Simulation summary

| crystal | symmetry | case | functional | remark | result |
|---|---|---|---|---|---|
| amorphous indium gallium zinc oxide with an atomic ratio of In:Ga:Zn = 3:2:1 | - | O atom (neighbours Ga at 1.84 Å (which has 4 O), Zn at 2.14 Å (6 O), In at 2.27 Å (5 O), In at 2.31 Å (6 O); 3.29 Å from the defect) at an O vacancy (charge +2; the missing O was bonded to 2 In, 1 Ga and 1 Zn; nearest metals Zn at 2.5 Å, In at 2.8 Å, Ga at 2.8 Å, In at 3.3 Å and In at 3.5 Å), convolved with a 1 eV broadening function, energies calibrated on the observed peak of ZnO | LAK with a full core hole on r2SCAN geometries | such values missed their lab check; a learned potential made the glass; includes a lasting rearrangement of the glass | onset of the O K-edge absorption (where the cross-section reaches 0.25 Mb) 531.14 eV; centroid of the O K-edge absorption (over 528 to 548 eV) 538.57 eV; peak energy of the O K-edge absorption (1st of 3 peaks) 532.5 eV; peak energy of the O K-edge absorption (2nd of 3 peaks) 537.7 eV; peak energy of the O K-edge absorption (3rd of 3 peaks) 540.3 eV |
| polar orthorhombic (Pca21) Hf0.5Zr0.5O2 | - | (101) film at -2% biaxial strain, one quasi-random Hf16Zr16O64 cell, lowest unconstrained path found for polarization reversal in 32 formula units | DFT-LDA | not checked against measurements | switching barrier 39.9 meV per formula unit |
| hydroxylated rutile SnO2(110), with 4.7 terminal OH and 4.7 bridging OH per nm² | - | surface Sn atom (bonded to 6 O, and to Zn of the adsorbate; 2.1 Å below the adsorbate-free surface's top heavy atom) beside the adsorbed product of the step O-H* + O-ZnEt* → (O)2Zn* + C2H6 (earlier: ZnEt2 binds at O-H and loses Et as C2H6), coverage 0.78 per nm² | PBEsol ΔSCF on r2SCAN+rVV10 geometries | its lab check passed, but had no case like this; the product may have lower forms | core-level Sn 3d5/2 binding-energy shift (relative to the substrate's own line) -0.13 eV |
| wurtzite gallium nitride | P63mc | As substitutional on N neighboring a native Ga interstitial, minimum-energy configuration at every charge state | HSE06 hybrid DFT | not checked against measurements | lowest principal value of the elastic dipole (positive if it expands the crystal) (charge +3, Fermi level at the valence band top) 34.2 eV; middle principal value of the elastic dipole (positive if it expands the crystal) (charge +3, Fermi level at the valence band top) 41.7 eV; highest principal value of the elastic dipole (positive if it expands the crystal) (charge +3, Fermi level at the valence band top) 42.2 eV |
| a-GaZnO (Ga:Zn = 1:1) | - | Ga atom (with a share of the trapped electrons; neighbours O at 1.87, 1.92 and 1.93 Å; nearest metal Ga at 2.64 Å; 1.58 Å from the defect) at an O vacancy (charge 0; the missing O was bonded to 3 Ga; nearest metals Ga at 1.6 Å, Ga at 1.7 Å, Ga at 2.4 Å, Zn at 3.0 Å and Zn at 3.4 Å) | HSE06 ΔSCF on r2SCAN geometries | not checked against measurements; a learned potential made the glass | core-level Ga 2p binding-energy shift (relative to its element's mean in the defect-free film) -0.22 eV |
| TiSi2 | Fddd | free-standing 2.98 nm thick (001) film, with a the shortest axis and c the longest, 14 atomic layers, with 5.1 H atoms/nm² adsorbed in an ordered layer on the top face, 300 K, current along [1-10], by projection on atomic spheres | r2SCAN meta-GGA | - | share of the ballistic conductance carried by surface states (over 75% of their weight within 5 Å of the surface) 4 % |
| bare Ge(100), with buckled dimers (p(2×2)) | - | surface Ge atom (bonded to 3 Ge, and to S of the adsorbate; 0.7 Å below the adsorbate-free surface's top heavy atom) beside intact adsorbed H2S, coverage 0.78 per nm² | r2SCAN ΔSCF on r2SCAN+rVV10 geometries | its lab check passed, but had no case like this; a 3p hole stands in for the 3d one | core-level Ge 3d5/2 binding energy (from the vacuum level of the adsorbate-free surface, calibrated to one measured line) 34.16 eV; core-level Ge 3d5/2 binding-energy shift (relative to the substrate's own line) 0.36 eV; initial-state part of the Ge 3d5/2 shift (relative to the substrate's own line) 0.28 eV; final-state (screening) part of the Ge 3d5/2 shift (relative to the substrate's own line) 0.08 eV |
| GaN (P63mc) with Bi on 2.78% of the N sites (1.2×10²¹ cm⁻³) | - | periodic array of neutral dopants, at the undoped r2SCAN lattice, no spin-orbit coupling | r2SCAN meta-GGA | not checked against measurements | calculated mean energy of the Bi p level in the gap (above the valence band edge) 1.06 eV; calculated bottom of the Bi p level in the gap (above the valence band edge) 0.64 eV; calculated top of the Bi p level in the gap (above the valence band edge) 1.55 eV; filling of the Bi p level in the gap 100 %; share on Bi of the Bi p level in the gap 33 % |
| CH3(ads) on Cl-precovered Mo(110) with an Cl areal density of 5.3 × 10^14 cm⁻² | - | supercell area of 1.12 nm² | rev-vdW-DF2 | the layer rearranges into a higher form than its reference, and a lower one may exist | shortest bond from adsorbate C to surface Mo 2.31 Å; shortest bond from adsorbate H to surface Mo 2.14 Å; longest C-H bond length within the adsorbate 1.14 Å |
| a-InGaO (In:Ga = 1:2) | - | O atom (bonded to 2 In and 1 Ga; 2.93 Å from the defect) at interstitial H (charge -1; as a hydroxyl; nearest metals Ga at 2.4 Å, Ga at 2.5 Å, Ga at 2.8 Å, In at 2.9 Å and In at 3.2 Å) | HSE06 on r2SCAN geometries | such values missed their lab check; a learned potential made the glass; metals trap two of the electrons, and in HSE06 such forms are almost never as stable as charge +1; includes a lasting rearrangement of the glass | quadrupole coupling C_Q of ¹⁷O 5.56 MHz |
| amorphous indium gallium zinc oxide with an atomic ratio of In:Ga:Zn = 1:3:6 | - | Ga atom (bonded to 4 O; 3.22 Å from the defect) at interstitial H (charge +1; as a hydroxyl; nearest metals Zn at 2.3 Å, Zn at 2.4 Å, Zn at 2.5 Å, Ga at 2.8 Å and Zn at 2.8 Å) | r2SCAN meta-GGA | such values missed their lab check; a learned potential made the glass | quadrupole coupling C_Q of ⁷¹Ga 14.5 MHz; field-gradient asymmetry η 0.79 |
| glassy Si2N2O | - | reaction Si-O + H2S → Si-SH + H-O of one molecule with one Si-O bond, mean value for 3 representative bonds | r2SCAN on r2SCAN+rVV10 geometries | barely checked against measurements; a learned potential made the glass; probably about 0.2 eV too low, to judge by coupled cluster on molecules; at some sites the attacked bond doesn't fully break; includes the molecule's move from another atom, where it may react more easily; at some sites a higher saddle may lie on the way | activation barrier (from the molecule's lowest state beside the bond) 2.27 eV |
| amorphous indium gallium zinc oxide with an atomic ratio of In:Ga:Zn = 10:1:1 | - | In atom (bonded to 6 O at 2.13 to 2.27 Å), defect-free, melt-quenched sample 6 | r2SCAN with semicore states | such values missed their lab check, which had only other elements; a learned potential made the glass | quadrupole coupling C_Q of ¹¹⁵In -152 MHz |
| surface reaction Al(CH3)3* → Al(CH3)2* + CH3* on θ-phase CuAl2(101) (Al/Cu termination) | - | - | harmonic transition-state theory on optB88-vdW//rev-vdW-DF2 | the same calculation in rev-vdW-DF2 missed its lab check on barriers; it probably has a faster way to split | log10 of the forward rate constant in s⁻¹ (200 °C) 12.7; log10 of the forward rate constant in s⁻¹ (300 °C) 12.7; log10 of the forward rate constant in s⁻¹ (400 °C) 12.7; log10 of the backward rate constant in s⁻¹ (300 °C, per site at unit coverages) 8.4; log10 of the reaction probability per collision from the gas (300 °C) 0.0 |
| reaction SiH2Cl2* → SiH2Cl* + Cl* on Si-terminated MnP-type RhSi(011) (axes b < a < c) precovered with 4.4 CH2CHCH2 per nm² | - | supercell area of 1.58 nm² | harmonic transition-state theory on r2SCAN+rVV10//rev-vdW-DF2 | the same calculation in rev-vdW-DF2 missed its lab check on clean surfaces' barriers; the barrier may be too high, as the path starts above the reactants' lowest state; the layer rearranges into a higher form than its reference, and a lower one may exist | log10 of the forward rate constant in s⁻¹ (200 °C) -15.1; log10 of the forward rate constant in s⁻¹ (300 °C) -10.5; log10 of the forward rate constant in s⁻¹ (400 °C) -7.3; log10 of the reaction probability per collision from the gas (300 °C, if the layer doesn't block it) -23.2 |
| wurtzite polymorph of Zn0.67Mg0.33O with S substituting for 8.33 of every 100 anions | - | σ = 0, single SQS configuration, Zn32Mg16O44S4 | r2SCAN+rVV10 | not checked against measurements | electromechanical coupling kt² 11.4 % |
| m-hafnium oxide | - | In substitutional on Hf neighboring a N substitutional on O, charge -1, spin 1/2, on the O site with 3 Hf at a mean 2.08 Å, about C1 symmetry, nucleus: O with 3 Hf at 2.04 to 2.15 Å, 2.77 Å from the atom with the most spin | HSE06 hybrid DFT | this charge is never the stable one | isotropic ¹⁷O hyperfine coupling a -12.9 MHz; axial ¹⁷O hyperfine coupling b (A∥ = a + 2b) -5.62 MHz; quadrupole coupling eQVzz/h of ¹⁷O 0.99 MHz; field-gradient asymmetry η 0.65; net spin on the atom (in its Voronoi cell) 0.033 electrons; net s spin on the atom (in its PAW sphere) 0.002 electrons |
| reaction Pt(CH3)3Cp(g) + 23 O3(g) → Pt(s) + 8 CO2(g) + 23 O2(g) + 7 H2O(g) | - | - | rev-vdW-DF2 | this method missed its lab check, putting depositions too far uphill | electronic reaction energy -79.45 eV; reaction free energy with each gas at 1 bar (200 °C) -88.42 eV; reaction free energy with each gas at 1 bar (300 °C) -90.39 eV; reaction free energy with each gas at 1 bar (400 °C) -92.30 eV |
| monoclinic (P21/c) Hf0.75Zr0.25O2 with Ge on 6.25% of the cation sites | - | stress-free, one quasi-random Hf23Zr7Ge2O64 cell | r2SCAN+rVV10 | - | mean Bader charge of Ge 2.52 e; mean Bader charge of Hf 2.72 e; mean Bader charge of Zr 2.69 e; mean Bader charge of O -1.35 e |
| O_i in the interfacial region of HfO2 on Si(001) | - | 0.9 Å into the Si from interface 2, the lower (001) face of Si against HfO2, bonded to 2 Si at charge 0, bonded to 2 Si at charge -2, Fermi level at the VBM of Si, against O2 molecules | HSE06 hybrid DFT | one site in one model; the defect moves or rebonds away from this site; not checked against measurements | formation energy (charge -2) -0.41 eV |
| bare rutile TiO2(110) | - | ordered monolayer of the phosphonic acid C11H23O3P (R-PO(OH)2 → RPO3H* + H*, R = undec-10-enyl, H* on a surface anion) | BEEF-vdW on rev-vdW-DF2 geometries | not checked against measurements; sensitive to the slab's thickness; a small difference, which magnifies errors; at one density or more, not every molecule is bonded to the surface; at one density or more, protons moved, so the layer isn't quite the equation's product | reaction energy per added molecule (on going from 3.49 to 5.23 per nm², negative if favourable) -0.8 eV |
| bare Cu(110) | - | reaction SiH4 → SiH3* + H* (dissociative adsorption), 1.08 nm² cell | r2SCAN+rVV10 | - | zero-point correction to the activation barrier (from the adsorbed state) -0.04 eV; zero-point correction to the transition-state energy (relative to the separated reactants) -0.04 eV; zero-point correction to the adsorption energy before reaction 0.00 eV; zero-point correction to the reaction energy (from the separated reactants to the product) -0.02 eV |
| MoSi2(110) surface step CH3F(a) → CH3(a) + F(a) (tetragonal phase, Mo/Si-terminated) | - | - | optB88-vdW//rev-vdW-DF2 | not checked against measurements | reaction energy (each species adsorbed separately) -1.36 eV |
| aqueous cleavage of the Si-O bond of Si(CH3)2-O in the ring Si(CH3)2O(SiH2O) (a cluster model of a low-k organosilicate) by water (helped by H3PO4) | - | with 3 extra explicit water molecules and 1 M etchant, via an associative route | PBE0-D3(BJ)/SMD//B3LYP-D4 | this method missed its lab check; the change with temperature is unreliable | log10 of the Eyring rate per bond in s⁻¹ (80 °C, 1 mol/L of etchant) 4.7; log10 of the Eyring rate per bond in s⁻¹ (160 °C, 1 mol/L of etchant) 4.4 |